DFT results

r2SCAN run on tetragonal Fr2KCdF6 (I4/m, tetragonal), neutral F vacancy (site 1 of 2), 30-atom cell (remark: doubtful: a label or description may not fit the structure that was computed) finished: mean radial displacement of the defect's first coordination shell (positive outward) = 0.128 Å, largest host-atom relaxation distance = 0.252 Å
r2SCAN+D3(BJ) run on monoclinic Zr2TiSn2Se10 (C2/m, monoclinic), neutral Ti-on-Zr antisite, 30-atom cell finished: mean radial displacement of the defect's first coordination shell (positive outward) = -0.102 Å, largest host-atom relaxation distance = 0.122 Å
r2SCAN run on rhombohedral Mo3IrPtAl3 (R3, rhombohedral), neutral Ir-on-Pt antisite, 32-atom cell finished: mean radial displacement of the defect's first coordination shell (positive outward) = -0.013 Å, largest host-atom relaxation distance = 0.108 Å
r2SCAN run on trigonal ordered GaP0.25As0.75 (P3m1, trigonal), neutral P-on-Ga antisite (site 6 of 8), 48-atom cell finished: mean radial displacement of the defect's first coordination shell (positive outward) = 0.068 Å, largest host-atom relaxation distance = 0.146 Å
r2SCAN run on Rh3InPbS2 (R-3m), neutral S vacancy, 28-atom cell finished: mean radial displacement of the defect's first coordination shell (positive outward) = -0.015 Å, largest host-atom relaxation distance = 0.250 Å
r2SCAN run on tetragonal IrAgCu6 (P4/mmm, tetragonal), neutral Cu-on-Ag antisite, 32-atom cell finished: mean radial displacement of the defect's first coordination shell (positive outward) = -0.055 Å, largest host-atom relaxation distance = 0.068 Å
PBEsol run on trigonal MgHg3Zn2Te6 (P3m1, trigonal), neutral Zn vacancy (site 1 of 2), 36-atom cell finished: mean radial displacement of the defect's first coordination shell (positive outward) = -0.085 Å, largest host-atom relaxation distance = 0.226 Å
r2SCAN run on monoclinic ordered Ga0.25Al0.75N (Cc, monoclinic), neutral Al vacancy (site 2 of 3), 32-atom cell finished: mean radial displacement of the defect's first coordination shell (positive outward) = 0.226 Å, largest host-atom relaxation distance = 0.271 Å
r2SCAN run on trigonal Sc3IrGa5 (P31m, trigonal), neutral Ga vacancy (12-fold site), 27-atom cell finished: mean radial displacement of the defect's first coordination shell (positive outward) = -0.018 Å, largest host-atom relaxation distance = 0.113 Å
r2SCAN run on cubic NbPtCu4 (F-43m, cubic), neutral Pt vacancy, 24-atom cell finished: mean radial displacement of the defect's first coordination shell (positive outward) = -0.008 Å, largest host-atom relaxation distance = 0.026 Å
r2SCAN run on rhombohedral In5Ga2As2Sb5 (R3m, rhombohedral), neutral Sb vacancy (site 2 of 5), 42-atom cell finished: mean radial displacement of the defect's first coordination shell (positive outward) = -0.740 Å, largest host-atom relaxation distance = 2.923 Å
r2SCAN run on tetragonal ordered Cd0.5Hg0.25Zn0.25S (P-4m2, tetragonal), neutral Zn vacancy, 32-atom cell finished: mean radial displacement of the defect's first coordination shell (positive outward) = -0.006 Å, largest host-atom relaxation distance = 0.075 Å